DFT results

[GGA-PBEsol] AlN with 41.7% cation-site Er doping in the layered-hexagonal (h-BN-type) phase, layers held planar, zero pressure, one Al28Er20N48 SQS (remark: not checked against measurements): a-axis lattice constant = 3.580 Å, c-axis lattice constant = 4.547 Å
[one-shot HSE06 on r2SCAN+rVV10 orbitals and geometries] a free-standing (110) film of 16 cation layers cut from zinc blende (F-43m) AlN, indexed on a 4.4 × 4.4 × 4.4 Å cell, bare (remark: not checked against measurements; the k-mesh can miss a band edge): average ionization potential of the two surfaces = 6.49 eV, E_ea averaged over the two sides = 2.49 eV, calculated E_g (counting any surface states) = 4.00 eV